First-principles data

[r²SCAN+rVV10] hexagonal wurtzite Al0.67Sc0.33N(0001) slab between the Al-terminated (001) surfaces of two CoAl electrodes shorted together, 8 cation planes thick, ordered alloy with zigzag chains of the rarer cation, CsCl-type CoAl strained to fit the film, abrupt single-domain model, at the interface that the polarization points away from (remark: not checked against measurements): surface density of contacts between the film's Sc and the electrode's Al = 9.6 per nm², smallest interatomic separation between film-side Sc and electrode-side Al = 2.92 angstrom, mean separation of film Sc and electrode Al atoms in contact across the interface = 3.06 angstrom